Calculated properties

At the r2SCAN+rVV10 level, the band of the antisymmetric deformation of CH3 bonded to N (12 modes per cell) at the reacting site after the step Zr-O-H* + Hf(NMe2)4 → Zr-O-Hf(NMe2)3* + HNMe2 (earlier: ZrCl4 binds at O-H and loses Cl as HCl, then H2O replaces the grafted group's Cl with OH, releasing HCl (three times)) on OH-terminated α-cristobalite SiO2(101) with 4.9 single Si-OH groups per nm² (1.6 nm² surface cell) (remark: such values missed their lab check in r2SCAN+rVV10; the product may have lower forms) shows a minimum harmonic wavenumber among the band's modes of 1442 cm^-1 and a maximum harmonic wavenumber among the band's modes of 1512 cm^-1.